Calculated properties

Q: What does r²SCAN give for a C dangling bond (backed by three Si) with added H near the interface of nitrided SiO2 on 4H-SiC(11-20) (4H-SiC side, 0.8 Å from interface no. 1) (remark: one site in one model; a lower structure may be missing; the same calculation in HSE06 missed its lab check)?
A: The binding energy E$_{b}$ referenced to an isolated H atom, positive for a bound state, with the defect charge unchanged at 0 is 4.45 eV, the H binding energy E$_{B}$ w.r.t. the free atom in the p-type limit (E$_{F}$ at the VBM of 4H-SiC, positive means bound) is 4.45 eV, the E$_{bind}$(H) (isolated-atom reference, exothermic positive, E$_{F}$ at midgap of 4H-SiC) is 4.37 eV and the energy cost of removing the bound H as a free atom with E$_{F}$ at the conduction band edge of 4H-SiC is 3.07 eV.

Task: estimate the HSE06 result for N on Si's site with added H near the interface of SiO2 on Si0.75Ge0.25(001) strained to Si (8.1 Å deep in Si$_{0.75}$Ge$_{0.25}$, measured from interface 1) (remark: one site in one model; not checked against measurements).
Answer: binding energy E$_{b}$ referenced to an isolated H atom, positive for a bound state, with the defect charge unchanged at +1 2.22 eV

Q: What does r²SCAN give for substitutional P on the Si site with added H near the HfO$_{2}$/Si(001) interface (8.5 Å beneath the top (001) surface of Si in contact with HfO$_{2}$, interface 1) (remark: one site in one model; not checked against measurements)?
A: The binding energy E$_{b}$ referenced to an isolated H atom, positive for a bound state, with the defect charge unchanged at +1 is 0.84 eV.

Task: estimate the HSE06 result for oxygen vacancy with incorporated hydrogen near the interface between amorphous HfO$_{2}$ and the amorphous Al$_{2}$O$_{3}$ beneath it (distance from interface 1 into the amorphous Al$_{2}$O$_{3}$: 5.0 Å) (remark: one site in one model; not checked against measurements).
Answer: binding energy E$_{b}$ referenced to an isolated H atom, positive for a bound state, with the defect charge unchanged at 0 1.90 eV and energy required to remove the H atom to a free atom, with the Fermi level at the CBM of amorphous HfO$_{2}$ 3.00 eV

Task: estimate the HSE06 result for a •As≡Ga2Al dangling bond with an added H, near the Al$_{2}$O$_{3}$/GaAs(001) interface with As termination (in GaAs, 1.0 Å from the lower As-terminated GaAs(001)/Al$_{2}$O$_{3}$ interface (no. 2)) (remark: one site in one model; a lower structure may be missing; a nearby site is lower; a lower state of another sort isn't counted; not checked against measurements).
Answer: binding energy E$_{b}$ referenced to an isolated H atom, positive for a bound state, with the defect charge unchanged at +1 0.85 eV

Q: What does HISS give for oxygen vacancy with incorporated hydrogen near the interface between amorphous Al$_{2}$O$_{3}$ and the amorphous SiO$_{2}$ beneath it (distance from interface 1 into the amorphous Al$_{2}$O$_{3}$: 2.1 Å) (remark: one site in one model; an unsure charge correction; a lower structure may be missing; not checked against measurements)?
A: The detachment energy of hydrogen as a free atom when the Fermi level lies at midgap of amorphous Al$_{2}$O$_{3}$ is 1.96 eV.

Task: estimate the r²SCAN result for carbon on the oxygen site with added hydrogen near the interface of a-HfO$_{2}$ on a-In$_{2}$O$_{3}$ (distance from interface 1 into the amorphous In$_{2}$O$_{3}$: 6.4 Å) (remark: one site in one model; includes a wider rearrangement of the stack; an unsure charge correction; its depth differs with its charge; not checked against measurements).
Answer: H binding energy with E$_{F}$ at the valence band edge of a-In$_{2}$O$_{3}$ (free-atom reference, positive = bound) 4.81 eV, detachment energy of hydrogen as a free atom when the Fermi level lies at midgap of amorphous In$_{2}$O$_{3}$ 4.25 eV and energy required to remove the H atom to a free atom, with the Fermi level at the CBM of amorphous In$_{2}$O$_{3}$ 3.68 eV

Task: estimate the HISS result for carbon on the oxygen site with added hydrogen near the interface of a-SiO$_{2}$ on a-InGaZnO$_{4}$ (distance from interface 1 into the amorphous InGaZnO$_{4}$: 4.0 Å) (remark: one site in one model; includes a wider rearrangement of the stack; an unsure charge correction; the passivant doesn't stay bonded at the defect; not checked against measurements).
Answer: H binding energy with E$_{F}$ at the valence band edge of a-InGaZnO$_{4}$ (free-atom reference, positive = bound) 6.16 eV and detachment energy of hydrogen as a free atom when the Fermi level lies at midgap of amorphous InGaZnO$_{4}$ 4.38 eV

Q: What does HSE06 give for a near-interface Ga dangling bond (three N neighbours) with an extra H, Si$_{3}$N$_{4}$ on polar-face GaN (Ga-face GaN(0001)/Si$_{3}$N$_{4}$, interface no. 1, 0.6 Å on the GaN side) (remark: one site in one model; a lower structure may be missing; not checked against measurements)?
A: The hydrogen binding energy referenced to the isolated atom (Fermi energy at the center of the GaN bandgap, positive if favorable) is 2.44 eV.

Q: What does HISS give for an S vacancy with added H near the interface of amorphous HfO2 on monolayer MoS2 (1.5 Å into the monolayer MoS2 from interface 1) (remark: one site in one model; the passivant doesn't stay bonded at the defect; a broken-symmetry spin state; its depth differs with its charge; not checked against measurements)?
A: The binding energy E$_{b}$ referenced to an isolated H atom, positive for a bound state, with the defect charge unchanged at 0 is 4.03 eV, the E$_{b}$ relative to an isolated H atom (positive if bound), E$_{F}$ at midgap of monolayer MoS$_{2}$ is 4.03 eV and the energy released on binding a free H atom, Fermi level at the conduction band minimum of monolayer MoS$_{2}$ is 2.84 eV.

Task: estimate the HSE06 result for substitutional P on the Si site with added H near the HfSiO$_{4}$/Si(001) interface (3.2 Å beneath the top (001) surface of Si in contact with HfSiO$_{4}$, interface 1) (remark: one site in one model; its depth differs with its charge; not checked against measurements).
Answer: binding energy E$_{b}$ referenced to an isolated H atom, positive for a bound state, with the defect charge unchanged at +1 1.34 eV, energy required to remove H as a free atom with E$_{F}$ at the top of the Si valence band 2.48 eV and binding energy E$_{b}$ with respect to a free H atom (E$_{F}$ at Si mid-gap, E$_{b}$ > 0 if bound) 1.92 eV

Q: What does HSE06 give for a near-interface V_O–H defect in the o-Hf$_{0.5}$Zr$_{0.5}$O$_{2}$(100)/a-SiO$_{2}$ stack (within orthorhombic-phase Hf$_{0.5}$Zr$_{0.5}$O$_{2}$ at a distance of 0.3 Å from interface 2) (remark: one site in one model; the defect moves or rebonds away from this site; the passivant doesn't stay bonded at the defect; includes a wider rearrangement of the stack; its depth differs with its charge; not checked against measurements)?
A: The binding energy E$_{b}$ referenced to an isolated H atom, positive for a bound state, with the defect charge unchanged at +1 is 3.56 eV.

Q: What does HISS give for Ti on Si's site with added H near the interface of HfO2/SiO2 on Si0.75Ge0.25(001) strained to Si (3.2 Å into the Si0.75Ge0.25 from interface 1, the upper (001) face of Si0.75Ge0.25 against SiO2) (remark: one site in one model; not checked against measurements)?
A: The binding energy E$_{b}$ referenced to an isolated H atom, positive for a bound state, with the defect charge unchanged at -1 is 2.03 eV, the hydrogen binding energy referenced to the isolated atom (Fermi energy at the center of the Si$_{0.75}$Ge$_{0.25}$ bandgap, positive if favorable) is 2.03 eV and the H removal energy referenced to the free atom at E$_{F}$ = E$_{v}$ + E$_{g}$ of Si$_{0.75}$Ge$_{0.25}$ (positive if bound) is 2.03 eV.

Task: estimate the r²SCAN result for a Ge dangling bond (backed by three O) with added H near the interface of GeO2 on Ge(111) (5.9 Å into the amorphous GeO2 from interface 2) (remark: one site in one model; a lower structure may be missing; not checked against measurements).
Answer: binding energy E$_{b}$ referenced to an isolated H atom, positive for a bound state, with the defect charge unchanged at 0 3.62 eV and energy required to remove H as a free atom with E$_{F}$ at the bottom of the Ge conduction band 3.58 eV

Task: estimate the HSE06 result for S on Si's site with added H near the SiO$_{2}$/Si(001) interface, model 3 (3.7 angstroms inside the silicon from interface 1) (remark: one site in one model; not checked against measurements).
Answer: binding energy E$_{b}$ referenced to an isolated H atom, positive for a bound state, with the defect charge unchanged at +1 2.92 eV, binding energy E$_{b}$ referenced to an isolated H atom, positive for a bound state, with the defect charge unchanged at 0 2.43 eV, energy required to remove H as a free atom with E$_{F}$ at the top of the Si valence band 2.92 eV, binding energy E$_{b}$ with respect to a free H atom (E$_{F}$ at Si mid-gap, E$_{b}$ > 0 if bound) 2.92 eV and energy required to remove H as a free atom with E$_{F}$ at the bottom of the Si conduction band 2.49 eV

Task: estimate the HSE06 result for N on Si's site with added H near the interface of Si4O5N2 on Si(001) (2.1 Å into the Si from interface 1) (remark: one site in one model; includes a wider rearrangement of the stack; the passivant doesn't stay bonded at the defect; not checked against measurements).
Answer: binding energy E$_{b}$ referenced to an isolated H atom, positive for a bound state, with the defect charge unchanged at +1 1.66 eV, binding energy E$_{b}$ referenced to an isolated H atom, positive for a bound state, with the defect charge unchanged at 0 3.48 eV, energy required to remove H as a free atom with E$_{F}$ at the top of the Si valence band 2.50 eV, binding energy E$_{b}$ with respect to a free H atom (E$_{F}$ at Si mid-gap, E$_{b}$ > 0 if bound) 3.06 eV and energy required to remove H as a free atom with E$_{F}$ at the bottom of the Si conduction band 3.48 eV